Simulation summary

With rev-vdW-DF2, we obtain for the CHNH adsorbate on the Al/Ir-terminated IrAl(110) facet (remark: this method missed its lab check) a formation energy (against CH4(g), NH3(g) and H2(g)) of 1.06 eV.
With r²SCAN+rVV10//rev-vdW-DF2, we obtain for the SiICH2CHCH2 adsorbate on the Co/Si-terminated CoSi(100) facet (remark: the same calculation in rev-vdW-DF2 missed its lab check; the slab's lower magnetic state isn't used) a formation energy (against CH4(g), SiH4(g), HI(g) and H2(g)) of -0.31 eV.
Calculations on AlHCl adsorbed on Rh(111) with RPBE//rev-vdW-DF2 (remark: the same calculation in rev-vdW-DF2 missed its lab check; a bond is so stretched that an adsorbate may be little more than its pieces; some starts fell apart, so it may be short-lived) yield a formation energy (against Al(s) and HCl(g)) of -2.85 eV.
With r²SCAN, we obtain for interstitial F in amorphous In-Ga oxide (In:Ga = 1:1) (at a site where it rests at charge -1 as a fluoride ion, with F bonded to In at 2.22 Å, In at 2.35 Å, In at 2.53 Å, Fermi level at the conduction band minimum, against ½F2) (remark: a learned potential made the glass; not checked against measurements; one site in one model) a formation energy (charge -1) of -2.79 eV.
With RPBE//rev-vdW-DF2, we obtain for the cyclo[C(CHCH)CCCHCH] surface species on ruthenium (10-15) (remark: the same calculation in rev-vdW-DF2 missed its lab check) a formation energy (against CH4(g) and H2(g)) of 9.00 eV.
Calculations on CH3NHC adsorbed on Si-terminated MnP-type RhSi(011) (axes b < a < c) with optB88-vdW//rev-vdW-DF2 (remark: the same calculation in rev-vdW-DF2 missed its lab check) yield a formation energy (against CH4(g), NH3(g) and H2(g)) of 2.56 eV.
With rev-vdW-DF2, we obtain for the RhH(PF3)2 adsorbate on the Al/Rh-terminated RhAl(110) facet (remark: this method missed its lab check) a formation energy (against Rh(s), HF(g), PH3(g) and H2(g)) of -5.59 eV.
Calculations on the neutral Hf vacancy (V_{Hf}) in hafnium diboride (P6/mmm) (element-rich limits at μi = μi(pure element) or where a vacancy formation energy reaches zero, other compounds neglected) with RPBE on r²SCAN geometries (remark: not checked against measurements; may not be converged with the cell's size) yield a formation energy (Hf-rich) of 4.33 eV and a formation energy (B-rich) of 1.39 eV.
With r²SCAN+rVV10//rev-vdW-DF2, we obtain for the SiCl2I/HfSi(210) adsorption system (Si-terminated surface, crystal axes chosen so that b < c < a) (remark: the same calculation in rev-vdW-DF2 missed its lab check) a formation energy (against HCl(g), SiH4(g), HI(g) and H2(g)) of -4.47 eV.
With RPBE//rev-vdW-DF2, we obtain for SiBr2Cl adsorbate on the silicon-terminated (112) face of tetragonal-phase MoSi2 (remark: the same calculation in rev-vdW-DF2 missed its lab check) a formation energy (against HCl(g), SiH4(g), HBr(g) and H2(g)) of -2.60 eV.
With r²SCAN+rVV10//rev-vdW-DF2, we obtain for SiH3/Ir(111) with 1.9 acac nm⁻² preadsorbed (1.61 nm² cell, acac: acetylacetonate) (remark: the same calculation in rev-vdW-DF2 missed its lab check on clean surfaces; a bond is so stretched that an adsorbate may be little more than its pieces) a formation energy (against SiH4(g) and H2(g)) of -2.33 eV.
With r²SCAN+rVV10//rev-vdW-DF2, we obtain for SiHN(C(CH3)(NCH(CH3)2))(CH(CH3)2)* on Co/Si-terminated CoSi2(110) (remark: the same calculation in rev-vdW-DF2 missed its lab check) a formation energy (against CH4(g), NH3(g), SiH4(g) and H2(g)) of 5.41 eV.